Simulation summary

formula & symmetry & case & method & remark & result \\
\hline
a-InGaZnO (In:Ga:Zn = 5:1:3) & - & O atom (bonded to 2 In and 1 Ga; 3.44 Å from the defect) at an O vacancy (charge +2; the missing O was bonded to 3 In and 1 Zn; nearest metals Zn at 2.2 Å, In at 2.4 Å, In at 2.5 Å, In at 2.6 Å and In at 3.0 Å) & DFT (r2SCAN) & such values missed their lab check; a learned potential made the glass & quadrupole coupling C_Q of ¹⁷O 5.50 MHz; field-gradient asymmetry η 0.24 \\
pristine Mo(110) & - & band of the rock of CH3 bonded to C (mixed with the skeletal bend at CH bonded to two C and N; skeletal bend at N bonded to two C and two Mo; the 6th highest in wavenumber of 8 such; one mode per cell) at the reacting site after the step SiH3(NiPr2) → SiH3* + NiPr2*, simulation cell of 1.1 nm² & DFT-PBEsol & not checked against measurements; the product may have lower forms & infrared intensity (per cell, field normal to the surface) 0.0 km/mol \\
4H-SiC & P63mc & S on C's site next to interstitial C, on the hexagonal site of C, net spin 0 μB at charge +2 and 1 μB at charge +1 & DD-r2SCAN & it has rearranged away from the named sites; the pair isn't bound at some charges; other motions may carry the capture; the carrier changes its orbital on the way; such barriers missed their lab check, and real ones can be far lower & Marcus capture barrier (electron capture at charge +2) 0.61 eV \\
gaseous Zr(NMe2)3(OSiH3)⁺ & - & doublet, cation of: tris(dimethylamido)(siloxo)zirconium & ωB97X-D3(BJ) & - & zero-point energy 7.479 eV \\